Calculated properties

| Crystal | Symmetry | System | Theory | Result |
|---|---|---|---|---|
| K₂TaBr₄I₂ | I4/mmm | - | GGA-PBEsol | D(E) averaged from about 0.4 eV below to about 0.4 eV above E_F 0.669 states/eV per atom |
| Au-In compound AuIn | - | (001) surface slab, about 13 Å thick, with Sn for the outermost In | LDA | calculated bandgap energy 0.0 eV |